Simulation summary

We ran r²SCAN on HSE06 geometries on Mn on Ga's site next to Sc on Ga's site in wurtzite GaN (P63mc) (charge 0, spin 2, about Cs symmetry, nucleus: Mn with 4 N at 1.92 to 2.04 Å, part of the defect and with the most spin) (remark: not checked against measurements) and found that its manganese-55 quadrupolar coupling constant is 50.8 MHz.